Computed values

Calculations on the Zr_Hf-Y_Hf complex in monoclinic hafnium dioxide in #14 (charge 0, spin 1/2, about C1 symmetry, nucleus: Hf with 7 O at 2.05 to 2.18 Å, 2.16 Å from the atom with the most spin) with r2SCAN on HSE06 geometries (remark: the isotropic part lacks core polarization) yield a Hf-177 isotropic HFCC of -16.3 MHz and a ¹⁷⁷Hf anisotropic hyperfine parameter b (A∥ = a + 2b) of -0.51 MHz.
With r2SCAN+rVV10, we obtain for the band of the symmetric C-H stretch of CH3 bonded to N (6 modes per cell) at the reacting site after the step O-H* + Hf(NMe2)4 → O-Hf(NMe2)3* + HNMe2 on Si0.5Ge0.5(100), with OH on each dimer's Si and H on its Ge, on alternate sides of the row (cell area 1.2 nm²) (remark: one random arrangement of the alloy; the product may have lower forms) a harmonic wave number of the lowest-energy mode in the band of 2902 cm-1 and a harmonic vibrational frequency of the band's highest mode of 2938 cm-1.
With ωB97X-D3(BJ), we obtain for the transition state of the gas-phase oxidative addition RhH(PF3)3 + HCl → RhH2Cl(PF3)3 (singlet path) a distance between the Cl and H atoms of the bond being broken of 1.58 Å, a Mayer bond order of the scissile chlorine–hydrogen bond of 0.43, a Rh···Cl separation in the nascent bond of 2.47 Å, a Mayer bond index for the forming Rh-Cl bond of 0.57, a Rh···H separation in the nascent bond of 1.69 Å and a Mayer bond index for the forming Rh-H bond of 0.47.
With optB88-vdW on rev-vdW-DF2 geometries, we obtain for an ordered monolayer of the phosphonic acid C10H6F17O3P (R-PO(OH)2 → RPO3H* + ½ H2, R = 1H,1H,2H,2H-perfluorodecyl) on pristine Ir(111) (2.62 molecules/nm², 1 per cell) (remark: not checked against measurements; a thicker slab probably binds a little more strongly) an energy of reaction per attached molecule starting from the unfunctionalised substrate and the gas (negative if downhill) of -2.19 eV.
Calculations on an O atom (bonded to 3 In and 1 Ga; 3.12 Å from the defect) at an O vacancy with one H 2.6 Å away (charge -1; as H on metal; the missing O was bonded to 3 In; the metals nearest to the vacant site are In at 1.6 Å, In at 2.2 Å, In at 2.5 Å, In at 2.8 Å and Ga at 3.0 Å) in amorphous indium-gallium oxide (3:1 In:Ga) with LAK on r2SCAN geometries (remark: such values missed their lab check; a learned potential made the glass; it may ionize in a larger cell; metals trap two of the electrons, and in HSE06 such forms are almost never as stable as charge +1) yield a ¹⁷O quadrupole coupling constant (C_Q) of 2.71 MHz.
Calculations on oxygen interstitial near the heterointerface of an amorphous Al2O3 film on amorphous SiO2 (3.4 Å into the amorphous Al2O3 from interface 1, bonded to 1 O + 1 Si at charge +1, bonded to 2 Si at charge -2, Fermi level at the VBM of amorphous Al2O3, against O2 molecules) with HISS (remark: one site in one model; includes a wider rearrangement of the stack; the defect moves or rebonds away from this site; not converged with the cell's size; an unsure charge correction; not checked against measurements) yield a formation energy, charge state -2 of 5.31 eV.
Calculations on the reaction O-H* + InMe2(dmp) → O-InMe(dmp)* + CH4 (first ligand exchange; dmp = 3-dimethylaminopropyl) on α-cristobalite SiO2(101) surface with 4.9 single silanol groups/nm² (1.63 nm² supercell) with HSE06-D3(BJ)//r2SCAN+rVV10 with a ωB97M-V cluster correction (remark: r2SCAN+rVV10 missed its lab check on barriers) yield an activation energy from the adsorbed state of 0.85 eV, a relative energy of the TS (separated reactants = 0) of -0.03 eV and an Ea,rev (from adsorbed products) of 1.41 eV.
Calculations on Al on Si's site next to P on Si's site in 4H-SiC in P63mc (4H polytype, charge 0, C1 symmetry) with RPBE at r2SCAN's lattice yield an interatomic distance d_P–C from the defect P, averaged over 4 adjacent C atoms of 1.818 Å.
Calculations on Ir2 cluster on H-terminated Si(111) (one H per top Si atom) (lowest-energy isomer located, incl. any surface reaction) with rev-vdW-DF2 (remark: the same calculation in r2SCAN+rVV10 missed its lab check; an atom lies within the surface; it reacts with the surface, and a lower structure may well be missing) yield a formation energy per atom relative to the bulk metal of 1.34 eV.
Calculations on a C atom (bonded to 2 H and 2 C; one of 2 alike) of intact adsorbed tricarbonyl(1,3-cyclohexadiene)ruthenium on hydroxylated monoclinic ZrO2(-111), with 4.5 bridging OH per nm² (coverage 0.75 per nm²) with HSE06 ΔSCF on r2SCAN+rVV10 geometries (remark: its lab check passed, but had no case like this) yield a binding energy Eb of the carbon 1s level with respect to the vacuum level of the surface without adsorbates (calibrated to one measured line) of 290.18 eV.
Calculations on Ru at the Σ5 (001) twist grain boundary in bcc Mo (substituting for Mo, 1.01 solute atoms per nm²) with LAK + Landauer transport (remark: the same calculation in r2SCAN missed its lab check on pure metals' clean boundaries; may not be converged) yield an excess specific resistance relative to the clean boundary of 0.040 fΩ m², an areal resistance of 1.23 fΩ m², a 1 − T̄ (T̄ = mean electron transmission probability) of 59.5 % and an area-normalized Landauer conductance of 0.4845 ×10¹⁵ S/m².
Calculations on the elementary step TaBr5(ads) + Al(ads) → TaBr4(ads) + AlBr(ads) on Al-terminated Al3Ta(110) at a precoverage of 17.2 Al nm⁻² (surface cell area 1.4 nm²) with harmonic transition-state theory on r2SCAN+rVV10//rev-vdW-DF2 (remark: the same calculation in rev-vdW-DF2 missed its lab check on clean surfaces' barriers; the saddle has no imaginary mode on a rigid slab; may be too fast, as any rise to the separated fragments isn't counted) yield a common logarithm of the rate constant of the forward reaction in s⁻¹ per site, at 200 °C and unit coverages of 11.3, a common logarithm of the rate constant of the forward reaction in s⁻¹ per site, at 300 °C and unit coverages of 11.4 and a common logarithm of the rate constant of the forward reaction in s⁻¹ per site, at 400 °C and unit coverages of 11.5.
Calculations on Fe on Bi's site in Aurivillius-phase SrBi2Ta2O9 in Cmc21 with hybrid DFT (HSE06) (remark: this charge state isn't settled) yield a shortest Fe–O bond length, q = -1 of 2.07 Å and an off-centre displacement of the Fe atom at charge -1 of 0.39 Å.
With rev-vdW-DF2//r2SCAN+rVV10, we obtain for the removal of one surface atom as YF3(g) on HF/fluorinated Y2O3(111) (bixbyite, 2.1 HF per nm² adsorbed on a surface with 3.1 bridging F per nm²) (1.94 nm² surface cell) (remark: not checked against measurements; an upper bound) a removal energy of the most easily removed site found, with surface species providing any ligands of 7.27 eV.
Calculations on C segregated to the coincidence interface between Ru(0001) and N-terminated wurtzite AlN(000-1) (1 solute per 0.76 nm², 4:3 surface unit cell match, twist angle 30°, AlN strain 0.5% and 0.5%) with DFT (PBEsol) (remark: the same calculation in r2SCAN missed its lab check; an idealized interface, with no sites tried inside the AlN; includes a transfer of charge that parted faces wouldn't have) yield a Rice-Wang change in work of separation per solute atom, solute on the AlN fracture surface (negative if embrittling) of -3.04 eV.
With optB88-vdW//rev-vdW-DF2, we obtain for an adlayer of CO on the Al-terminated (110) facet of ZrAl3 in the D0₂₃ structure (surface cell area 1.47 nm²) (remark: not checked against measurements) an average E_ads at 12.2 adsorbates/nm², negative for exothermic adsorption of -0.72 eV.
With rev-vdW-DF2, we obtain for CH2OH adsorbed on Ru(0001) already carrying 5.9 Cl adatoms per square nanometre (surface cell area 1.02 nm²) a Bader charge on the adsorbate (net) of -0.17 e, a work function change upon adsorption, ΔΦ of -0.02 eV and a largest harmonic frequency of the adsorbed species of 3173 cm-1.
Calculations on an ordered monolayer of the carboxylic acid C7HF5O2 (R-COOH → RCOO* + ½ H2, R = pentafluorophenyl) on adsorbate-free NiAl(110) with r2SCAN+rVV10 on rev-vdW-DF2 geometries (remark: this kind of calculation missed its lab check) yield a SAM packing density with the lowest energy per adsorbate (2.89 vs 3.46 vs 4.33) of 4.33 molecules/nm².
Calculations on gaseous SnCl3(StBu) (name: (tert-butanethiolato)trichlorotin) with binary-encounter-Bethe (BEB) theory on G0W0 levels//ωB97X-D3(BJ) (remark: not checked against measurements) yield an electron-impact TICS at 10 eV of 0.0270 Å², an electron-impact TICS at 12 eV of 0.560 Å², an electron-impact TICS at 15 eV of 3.96 Å², an electron-impact TICS at 20 eV of 10.9 Å², an electron-impact TICS at 30 eV of 20.4 Å² and an electron-impact TICS at 50 eV of 27.6 Å².
With PBEsol ΔSCF on r2SCAN+rVV10 geometries, we obtain for a C atom (in C5O5W; bonded to O and W, and to 3 Ta of the surface; one of 3 alike) of reacted W(CO)6 (split into C5O5W (on Ta) and CO (on Ta)) on pristine Ta(110) (surface concentration Γ = 0.81 nm⁻²) (remark: its lab check passed, but had no case like this; other products may be lower) a C 1s core-level binding energy (CLBE, Fermi-level reference, aligned to one measured peak) of 284.70 eV.
Calculations on Al(CH3)3Cl(a) + Rh(PF3)2(a) → Rh(CH3)(PF3)2(a) + Al(CH3)2Cl(a) on a Rh(100) surface with RPBE//rev-vdW-DF2 (remark: this method puts whole depositions too far uphill; a ligand is bound by another atom than usual; a bond is so stretched that an adsorbate may be little more than its pieces) yield a reaction energy E_rxn, non-interacting separate adsorbates of -0.98 eV.
With harmonic transition-state theory on RPBE//rev-vdW-DF2, we obtain for SiCl4* → SiCl3* + Cl* on Ni/Si-terminated NiSi(111) with 1.9 acac per nm² (1.54 nm² cell, acac: acetylacetonate) (remark: the barrier may be too low, as DFT didn't follow the whole path; may be too fast, as any rise to the separated fragments isn't counted; the reactant is unbound in this method, so this means little) a log10 of the forward rate constant in s⁻¹ at 200 °C of 4.6, a log10 of the forward rate constant in s⁻¹ at 300 °C of 6.2 and a log10 of the forward rate constant in s⁻¹ at 400 °C of 7.3.
Calculations on an O vacancy with added H and F (charge +2; 0.3 Å into the amorphous InGaZnO4 from the interface; nearest its centre are F at 1.0 Å, Si at 1.4 Å and O at 1.6 Å) in a stack of amorphous SiO2 on amorphous InGaZnO4 with PBEsol on HSE06 geometries (remark: atoms' shifts narrowly missed their lab check; one small model of the interface; includes a wider rearrangement of the stack) yield a defect-induced initial-state O 1s core-level shift for one atom 2.9 Å from the defect center of 0.27 eV, a defect-induced initial-state O 1s core-level shift for one atom 3.0 Å from the defect center of 0.78 eV, a defect-induced initial-state Ga 2p core-level shift for one atom 3.1 Å from the defect center of 0.34 eV, a defect-induced initial-state In 3d core-level shift for one atom 3.1 Å from the defect center of 0.74 eV, an initial-state ΔBE(O 1s) due to the defect (avg. of 2 atoms, 3.4 Å from defect center) of 0.42 eV and an initial-state ΔBE(O 1s) due to the defect (avg. of 2 atoms, 3.7 Å from defect center) of 0.41 eV.
With hybrid DFT (HSE06), we obtain for Zn on Ga's site next to a vacancy of Ga in zinc-blende GaAs in F-43m (net spin 2 μB at charge 0 and 1 μB at charge -1) (remark: the same atoms are lower as another defect; it has rearranged away from the named sites; one vibration describes it poorly; such barriers missed their lab check, and real ones can be far lower) a classical hole trapping barrier from configuration-coordinate potential energy curves, defect charge -1 before capture of 0.00 eV and a non-radiative hole-capture barrier by Marcus theory, starting from charge state -1 of 0.00 eV.
Calculations on atomic H adsorbed on Ni-terminated δ-Ni2Si(100) (axes b < a < c) precovered with 11.5 H per nm² (surface cell area 1.05 nm²) with r2SCAN+rVV10//rev-vdW-DF2 (remark: the same calculation in rev-vdW-DF2 missed its lab check on clean surfaces) yield a formation energy referenced to gas-phase H2 of 0.00 eV and a shift in adsorption energy vs. the clean surface (positive if weaker) of 0.35 eV.
With DFT (r2SCAN), we obtain for Si on Ga's site next to interstitial N in wurtzite GaN in P63mc (in its lowest form at each charge) (remark: the pair may not be bound; not checked against measurements) an ε(2+/+) − Ev of 0.53 eV, a rate of change with pressure of ET − EV for the (+2/+1) level of -12 meV/GPa and a ∂(E_CBM − ε(+2/+1))/∂P of 47 meV/GPa.
With LAK on r2SCAN geometries, we obtain for a Ga atom (bonded to 5 O; 3.86 Å from the defect) at an O vacancy holding one H (charge +1; as H on metal; the missing O was bonded to 1 In and 2 Ga; nearest metals Ga at 1.9 Å, Ga at 1.9 Å, In at 2.4 Å, In at 3.4 Å and Ga at 3.5 Å) in amorphous In-Ga oxide (In:Ga = 1:1) (remark: such values missed their lab check; a learned potential made the glass) a C_Q(⁷¹Ga) of -11.0 MHz.
Calculations on the reaction H2 → H* + H* (dissociative adsorption) on W(110), with half a layer of O in threefold hollows (2×1) (1.13 nm² cell) with transition-state theory on rev-vdW-DF2//r2SCAN+rVV10 (remark: r2SCAN+rVV10 missed its lab check on barriers; a barrierless path may exist) yield a base-10 logarithm of the per-site rate (s⁻¹, per free site) of barrier crossing from the gas at 1 Torr and 100 °C of 3.5, a base-10 logarithm of the per-site rate (s⁻¹, per free site) of barrier crossing from the gas at 1 Torr and 200 °C of 3.8, a base-10 logarithm of the per-site rate (s⁻¹, per free site) of barrier crossing from the gas at 1 Torr and 300 °C of 4.0 and a base-10 logarithm of the per-site rate (s⁻¹, per free site) of barrier crossing from the gas at 1 Torr and 400 °C of 4.2.
Calculations on an In atom (in CH3In; bonded to C, and to 4 O of the surface) of the adsorbed product of the step O-H* + O-InMe2* → (O)2InMe* + CH4 (earlier: InMe3 binds at O-H and loses Me as CH4) on hydroxylated SnO2(110) surface of rutile carrying 4.7 terminal plus 4.7 bridging OH per nm² (surface concentration Γ = 0.78 nm⁻²) with r2SCAN on r2SCAN+rVV10 geometries (remark: the product may have lower forms) yield an atoms-in-molecules (AIM) charge on In in the ground state of 1.71 e, a Q_Bader of In (final state, incl. core-hole charge) of 2.12 e and an increase in the adsorbate's Bader electron population with the core hole (an overestimate of the charge transfer) of 0.38.
With LAK on r2SCAN geometries, we obtain for a Zn atom (bonded to 4 O; 2.92 Å from the defect) at an O vacancy with one H 3.2 Å away (charge -1; as H on metal; the missing O was bonded to 4 Zn; the metals nearest to the vacant site are Zn at 1.5 Å, Zn at 1.6 Å, Zn at 2.0 Å, Zn at 2.7 Å and Zn at 3.2 Å) in amorphous indium-zinc oxide (1:3 In:Zn) (remark: such values missed their lab check; a learned potential made the glass; it may ionize in a larger cell; metals trap two of the electrons, and in HSE06 such forms are almost never as stable as charge +1) a C_Q(⁶⁷Zn) of 17.7 MHz.
Calculations on atomic I adsorbed on Si-terminated CoSi2(111) precovered with 0.7 iPr-dad per nm² (1.49 nm² cell, iPr-dad: 1,4-diisopropyl-1,4-diazabutadiene) with optB88-vdW//rev-vdW-DF2 (remark: the same calculation in rev-vdW-DF2 missed its lab check on clean surfaces) yield a ΔE_ads (negative for stable adsorption) of -2.55 eV.
With ωB97M-V/SMD//B3LYP-D4, we obtain for the aqueous oxidation of the Al-Sb bond of AlCl2(H2O)-SbH2 (a cluster model of AlSb) by Br2 (3 further explicit waters, etchant at 1 mol/L, one-step oxidation) (remark: this method missed its lab check; includes the metal's uptake of water; the metal may hold too few waters) a ΔG of the reactant complex vs. separated reactants (25 °C) of 0.2 kJ mol⁻¹ and a ΔG of the product complex vs. separated reactants (25 °C) of -347.7 kJ mol⁻¹.